Computed values

1. Mo substituting for Ir at the Σ3 (111)[1-10] symmetric tilt grain boundary in CsCl-type IrAl, one solute atom per 0.62 nm²: RPBE (remark: not checked against measurements) segregation energy from a substitutional site in bulk IrAl (negative if bound) (most stable site) 0.89 eV
2. chlorine on Ir sites in the IrAl(110) / Ta-terminated WC-type TaN(0001) coincidence interface, areal solute density 1/1.14 nm⁻², commensurate 9:16 surface cells, θ = 5.9°, ε(TaN) = -0.4%, -4.2%: RPBE (remark: not checked against measurements; an idealized interface, with no sites tried inside the TaN) segregation energy from a substitutional site in bulk IrAl (negative if bound) (most stable site) -1.42 eV